## amorphous InGaZnO₄ with a low mass density of 5.53 g cm⁻³, Zn atom (bonded to 4 O at 1.92 to 1.98 Å), defect-free, melt-quenched sample 2
r2SCAN with semicore states results
remark: such values missed their lab check; a learned potential made the glass
C_Q(⁶⁷Zn): -5.5 MHz